DFT results

Pca2₁ ZrO₂ with 6.25% Ga on cation sites, compensated by vacancies on 1.56% of O sites (epitaxially strained to the (001) plane of the polar phase at 0% biaxial strain, in its own lowest-energy orientation, single Zr₃₀Ga₂O₆₃ SQS) was studied in r2SCAN meta-GGA (remark: not checked against measurements), where its energy relative to the polar orthorhombic Pca2_1 film equals 0.0 meV per formula unit.